Simulation summary

| Compound | Space group | System | Functional | Remark | Surface energy [J m-2] |
|---|---|---|---|---|---|
| CaAu2Si2 | I4/mmm | (100) surface, 8.6 Å film | DFT (PBEsol) | - | 1.03 |
| monoclinic La₂NSeF | C2/m | (010) surface, 8.1 Å thick layer | vdW-DF3-opt1 | doubtful: it includes the strain energy of another functional's geometry | 0.97 |
| tetragonal TaP | I4₁md | (100) surface, 5.0 Å thick layer | PET-OMAD-S (machine-learned potential) | - | 2.99 |
| rhombohedral Ag₆Al | R-3 | (11-20) surface, 11.3 Å thick layer | MS0 | doubtful: it includes the strain energy of another functional's geometry | 1.07 |
| orthorhombic ordered Zr₀.₅Ti₀.₅PtSi | Pmc2₁ | (010) surface, 7.4 Å thick layer | DFT (PBEsol) | - | 2.46 |
| orthorhombic V₅Ru₆Zn | Cmmm | (010) surface, 6.3 Å thick layer | DFT (PBEsol) | - | 3.04 |
| orthorhombic K₂CdO₂ | Pbcn | (010) surface, 9.2 Å thick layer | r2SCAN+D3(BJ)-ATM | - | 0.72 |
| tetragonal HfPd₅In₄ | P4/mmm | (110) surface, 4.7 Å thick layer | DFT (PBEsol) | - | 1.05 |